compound	symmetry	case	method	remark	structural relaxation energy of the q = +1 state from the atomic positions of the q = 0 state [eV]	Huang-Rhys parameter for charge state +1, from the relaxed geometry of charge state 0	effective phonon frequency ħΩ for charge state +1 in the +1/0 configuration coordinate diagram [meV]	effective phonon frequency ħΩ for charge state 0 in the +1/0 configuration coordinate diagram [meV]	luminescence band width at 0 K for capture of a hole by the defect with charge 0 [eV]
hafnium oxide (HfO2)	Pca21	hydrogen in an interstitial position (H_i), total magnetization (μB): 0 for q = +1, 1 for q = 0	r²SCAN	one charge is never the lowest (negative U); such values missed their lab check	1.60	37	39	37	0.71